fergusonite LuNbO4: theory against experiment

Static dielectric constant. Calculations give 20 with HSE06, 20.05 with r²SCAN and 21.24 with PBEsol. In the lab it is 17.4 (ceramic, microwave frequency (GHz)).